GaSSe$_{2}$TeYZn [P1, No. 1]
functional: PBEsol+U
mean electron mass: 0.49 m_e

trigonal SrZrSO6 [P312]
functional: DFT (r2SCAN)
static permittivity: 17.1

Al$_{6}$N$_{8}$SiZn [P$\bar{4}$2m, No. 111]
functional: DFT (r2SCAN)
remark: doubtful
hole mass (harmonic mean over directions): 1.101 m_e

HfTaAl2 [Cmmm]
functional: DFT (PBEsol)
lowest optical phonon at the zone centre (negative if imaginary): 71.68 cm⁻¹
electron-phonon coupling constant λ: 0.631
electrons' mean free path at 300 K: 6.400 nm

InPt$_{2}$Sc [Fm$\bar{3}$m, No. 225]
functional: DFT (r2SCAN)
energy of formation: -1.01 eV/atom

FeTl$_{3}$ [P4$_{2}$/mnm, No. 136]
functional: DFT (r2SCAN)
remark: without LO-TO splitting
top optical phonon: 219 cm-1

TiNiCuSi2 [I-4m2], on the lattice of ZrNiCuSi2
functional: hybrid DFT (HSE06)
lowest optical phonon at the zone centre (negative if imaginary): 143.5 cm⁻¹

CdHgS$_{4}$Zn$_{2}$ [R3m, No. 160]
functional: Stillinger-Weber (force field)
shear modulus (Hill average): 32.37 GPa
Young's modulus (Hill average): 85.83 GPa
elastic constant C11: 134.5 GPa
elastic constant C12: 58.67 GPa
elastic constant C13: 55.62 GPa
elastic constant C33: 129.8 GPa

MnAu2Ga [Fm-3m]
functional: BLYP
net moment: 0.99 μB/atom

Al$_{2}$Na$_{2}$S$_{3}$Se [C2, No. 5]
functional: MACE-MPA-0+D3(BJ) (machine-learned potential)
lowest optical phonon at the zone centre (negative if imaginary): 81.42 cm⁻¹

ordered ZnS$_{0.25}$Te$_{0.75}$ [Amm2, No. 38]
functional: DFT (PBEsol)
lowest optical phonon at the zone centre (negative if imaginary): 41.07 cm⁻¹
mean lattice thermal conductivity at 300 K: 8.336 W/(m K)
mean lattice thermal conductivity at 300 K with a single isotope of each element: 8.605 W/(m K)

Al$_{3}$CoTa$_{2}$ [R$\bar{3}$m, No. 166], under uniaxial strain of +1% in the [11$\bar{2}$0] direction, other dimensions fixed
functional: DFT (r2SCAN)
lowest optical phonon at the zone centre (negative if imaginary): 108.7 cm⁻¹

As$_{2}$BaO$_{8}$Ti [P$\bar{3}$, No. 147]
functional: SevenNet-0 (machine-learned potential)
energy of formation: -2.11 eV/atom

A15 GaV$_{3}$, biaxial ε$_{∥}$ = +3%, (001) plane
functional: hybrid DFT (HSE06)
lowest optical phonon at the zone centre (negative if imaginary): 21.14 cm⁻¹

CdGa$_{4}$ [C2/m, No. 12]
functional: PET-OMat-S (machine-learned potential)
lowest optical phonon at the zone centre (negative if imaginary): 27.03 cm⁻¹

GeLuTi [P4/nmm, No. 129]
functional: DFT (PBEsol)
resistivity times mean free path, ρλ (along c): 46.70 10⁻¹⁶ Ω m²

MnCo2Sn3 [Cmmm]
functional: hybrid DFT (HSE06)
remark: doubtful: it relaxed to a cell whose proportions differ from the given one's by over 8%
energy of formation: -0.12 eV/atom

Mg2Si2PSbAs2 [C2], -1.5% biaxial strain in the (001) plane
functional: DFT (PBEsol)
lowest optical phonon at the zone centre (negative if imaginary): 61.52 cm⁻¹

TaNb4N5 [Amm2]
functional: DFT (PBEsol)
lowest optical phonon at the zone centre (negative if imaginary): 176.0 cm⁻¹

Ca$_{2}$N$_{4}$TiZr [P4mm, No. 99]
functional: DFT-LDA
remark: doubtful
mean electron mass: 0.29 m_e

BaGaIrSr [R3m, No. 160]
functional: PET-MAD-S 1.6 (machine-learned potential)
lowest optical phonon at the zone centre (negative if imaginary): 58.27 cm⁻¹

tetragonal BaO$_{2}$, uniaxially strained by +1.5% along [110]
functional: DFT (r2SCAN)
lowest optical phonon at the zone centre (negative if imaginary): 144.4 cm⁻¹

BaSrTiNbO6 [F-43m]
functional: DFT (r2SCAN)
energy of formation: -3.29 eV/atom

BaHBrCl [Pm], at 4 GPa
functional: hybrid DFT (HSE06)
lattice constant a: 5.141 Å
lattice constant b: 5.187 Å
lattice constant c: 7.322 Å
density: 4.316 g/cm³
mean distance to the nearest neighbour: 2.429 Å
shortest distance from Br to its first shell of neighbours: 2.780 Å